{"compound": "AlInP2 on −1%-strained GaAs (cation first)", "method": "VASP (PBE)", "remark": "positive if it keeps its carrier in the second material", "VBM offset [eV]": 0.588, "conduction-band offset ΔE_c [eV]": 0.498}
{"compound": "GaIn3As4 on AlGa3As2Sb2 at +0.8% strain, cation first", "method": "VASP (PBE)", "remark": "positive if it keeps its carrier in the second material", "VBM offset [eV]": 0.249, "conduction-band offset ΔE_c [eV]": -0.460}